DFT results

With PBE0-D3(BJ)//ωB97X-D3(BJ), we obtain for electron-impact ion-pair formation from gas-phase CF3OCHF2 giving CHF2OCF2⁺ and F⁻ (parent molecule: difluoromethyl trifluoromethyl ether) (remark: not checked against measurements) a reaction threshold energy from thermochemistry at 0 K of 9.90 eV.